Calculated properties

Within PBEsol, the (100) surface of Sr2ScO3Cl (P4/nmm) (10.2 Å film) is found to have a surface energy per unit area of 0.81 J/m2.

Within r2SCAN+SOC, Mg substituting for Ag in IrAgCu6 (P4/mmm) (1 in 4) is found to have a substitution energy of -0.48 eV.

Substitutional Bi on the Si site in Ir3Si (I4/mcm, #140) (1 in 8) was studied in TM, where its electronic density of states near the Fermi level (within about 0.4 eV) equals 0.568 states/eV per atom.

A neutral Au-on-Sr antisite in SrAuF4 (I4/mcm) (24-atom cell, from the pure elements) was studied in PBEsol, where its E_form equals 9.73 eV.

Within HSE03, a (0001)-oriented slab of MnIr2Al4 (about 13 Å thick (on the ordered crystal's own axes), with Ga for the outermost Al) (remark: doubtful) is found to have an electron work function of 4.26 eV.

The (010) surface plane of RuNi4 (Immm, #71) (7.1 Å film) was studied in PBEsol, where its surface energy per unit area equals 2.76 J/m2.

Within BLYP, substitutional Te on the I site in Li3ClI2 (Imm2, #44) (1 in 10) (remark: doubtful: it includes the strain energy of another functional's geometry) is found to have a substitution energy of 2.12 eV.

Ca4N2BrI (R-3m, #166) was studied in PET-MAD-S 1.6 (machine-learned potential) (remark: without LO-TO splitting), where its ω_max(Γ) equals 493 1/cm.

Within r²SCAN, substitutional Ge on the B site in RbZn2BO3Cl2 (R32, #155) (1 in 4) is found to have an a-axis lattice constant of 5.029 Å, a unit cell dimension c of 26.86 Å, a mean dopant-site bond length (CN = 3) of 1.767 Å and a ΔV/V (per-atom volumes) of 0.411 %.

Neutral antisite Pt on the In sublattice in V6PtIn (Pm-3, #200) (32-atom cell, from the pure elements) was studied in r2SCAN+rVV10, where its E_form equals -2.29 eV.

Substitutional Mg on the Nb site in C15 NbCr2 (Fd-3m, #227) (1 in 8) was studied in r²SCAN, where its substitution energy equals 0.93 eV.

The (010) surface plane of Sr2InReO6 (P2_1/c, #14) (11.5 Å film) was studied in r²SCAN, where its valence band maximum below the vacuum level equals 4.22 eV.